First-principles data

Ca3Zn3Cd (space group Imm2)
functional: r²SCAN
V/N: 25.3 Å3/atom

AuCaGeY (space group F-43m), (110) slab, t_film = 5.0 Å
functional: r2SCAN+SOC
electron affinity: 2.85 eV

AlMo (space group P4/nmm), (100) slab, t_film = 8.0 Å
functional: r2SCAN+SOC
density of states within about 0.2 eV of the Fermi energy: 0.850 states/eV per atom

Ag2In5Sn (space group Cm), (010) slab, t_film = 6.4 Å
functional: GGA-PBEsol
electron work function: 4.14 eV

HfNbPtS6 (space group P3m1)
functional: r2SCAN+D3(BJ)
density of states within about 0.4 eV of the Fermi energy: 0.234 states/eV per atom

B2BaIr2 (space group I4/mmm), (101) slab, t_film = 7.4 Å
functional: r²SCAN
E_surf: 1.44 J m-2

CoFeGaSi (space group F-43m), neutral gallium-on-iron antisite defect, 32 atoms per supercell
functional: MS1
remark: doubtful
density of states within about 0.4 eV of the Fermi energy: 0.388 states/eV per atom
DOS spin polarization near E_F: 50.15 %
total spin moment per cell: 4.617 μB
maximum atom-resolved spin moment: 1.085 μB

EuKNaNbO5 (space group P4/nmm)
functional: HSEsol
magnetization M: 0.67 μB per atom

AuCuIn2Sn4 (space group P3m1), neutral copper-on-tin antisite defect (next to 3 Au and 3 In), 32 atoms per supercell
functional: r²SCAN
average displacement of first-nearest-neighbor atoms away from the defect site: -0.298 Å
largest displacement of a host atom: 0.843 Å

ordered In0.4Al0.6As (space group Cm)
functional: mBEEF
remark: doubtful: it includes the strain energy of another functional's geometry
heat of formation: -0.52 eV atom⁻¹

CuGeSc (space group P-62m), (10-10) slab, t_film = 22.3 Å
functional: vdW-DF
remark: doubtful: it includes the strain energy of another functional's geometry
E_surf: 1.62 J m-2

AsPd2PtSr (space group C2/m), substitutional barium on the strontium site, 1/6 substitution
functional: PET-OMat-S (machine-learned potential)
energy of substitution: 0.35 eV

GeO (space group Pca2_1), two-dimensional structure, number of layers: 1
functional: LDA
electron affinity: 2.57 eV

BiC2ZnZr4 (space group P-6m2), neutral zirconium-on-bismuth antisite defect, 32 atoms per supercell
functional: GGA-PBEsol
density of states within about 0.4 eV of the Fermi energy: 0.676 states/eV per atom

CSi (space group P3m1), substitutional nickel on the silicon site (site 5 of 5), 1/35 substitution
functional: GGA-PBEsol
energy of substitution: 4.42 eV

Al4Rh5Zr (space group P4/mmm)
functional: SevenNet-0 (machine-learned potential)
arithmetic mean of the Voigt and Reuss shear moduli: 46.75 GPa
VRH-averaged elastic modulus E: 130.0 GPa
elastic tensor component C11: 256.8 GPa
elastic tensor component C12: 174.4 GPa
elastic tensor component C13: 167.8 GPa
elastic tensor component C33: 243.1 GPa